DFT results

According to r²SCAN, SiC (12-30) (P6<sub>3</sub>) has a surface energy of 2.5 J/m2. In the lab, SiC (hexagonal, P63mc) shows a mean surface energy of 3 J/m².
According to r²SCAN, GdLu<sub>3</sub>O<sub>6</sub> (R3) (temperature: 300) has a four-phonon scattering fraction for heat-carrying modes at room temperature from the Boltzmann transport equation with r2SCAN of 3.0 % and a phonon MFP at 50% of cumulative κ<sub>L</sub> at room temperature from the Boltzmann transport equation with r2SCAN of 114.1 nm.
According to r²SCAN+U, LiFe2AlRh2O8 (P43212) (temperature: 300, grain: 50) (remark: without scattering by spins) has a lattice thermal conductivity along the most conductive direction at room temperature (BTE, r2SCAN+U) of 21.77 W m-1 K-1, an average κ<sub>L</sub> at room temperature without isotope scattering (r2SCAN+U, phonon BTE) of 21.87 W m-1 K-1, a lattice thermal conductivity along the a axis at room temperature from the Boltzmann transport equation with r2SCAN+U of 21.77 W m-1 K-1, a κ<sub>lat</sub>,b (300 K, BTE, r²SCAN+U) of 21.77 W m-1 K-1 and a κ<sub>L</sub> along c at room temperature (r2SCAN+U, phonon BTE) of 21.72 W m-1 K-1.
According to r²SCAN+rVV10, BaCdGeS<sub>4</sub> (Ama2) has a hydrostatic piezoelectric charge coefficient of 5.0 pC/N, a minimum principal piezoelectric strain coefficient for a field along the polar axis of 0.0 pC/N, a largest shear component of the piezoelectric tensor d<sub>ij</sub> of 8.8 pC/N and a k²_max (thickness-shear mode) of 2.1 %.
At the r²SCAN level, TiGe2O6 (P42/mnm) (temperature: 300, grain: 20) shows a r2SCAN BTE lattice thermal conductivity along c at room temperature of 20.27 W m-1 K-1.
At the r²SCAN+U level, Ca<sub>2</sub>CuNi<sub>2</sub>V<sub>3</sub>O<sub>12</sub> (Iba2) shows an E<sub>form</sub> of -2.3 eV per atom.
At the HSE level, Ag<sub>2</sub>HgGeS<sub>4</sub> (I-42m) shows a calculated E<sub>g</sub> of 1.2 eV.
At the r²SCAN+rVV10 level, AgRhSe<sub>2</sub> (R3m) shows a volume per atom of 20 Å³/atom.
According to r²SCAN, BaAu (150) (Cmcm) has a surface energy of 0.5 J/m2.
According to r²SCAN, of the electrons alone, at long wavelengths, CaAl4O7 (C2/c) has an optical anisotropy Δn of 0.035 and a refractive index (RI) of 1.637. Measurements on it find a size of the birefringence of 0.035 (monoclinic, single crystal, at 589 nm) and a refractive index of 1.64 (single crystal, approximate, 0.4% Nd).
According to r²SCAN, Mn<sub>5</sub>FeBi<sub>3</sub>Sb<sub>3</sub> (R3) (elements: Fe and Mn) has a minimum Fe/Mn site-exchange energy of -0.05 eV.
At the r²SCAN+rVV10 level, Nb<sub>2</sub>Co<sub>2</sub>InSb (P-4m2) shows a bulk modulus of 171 GPa.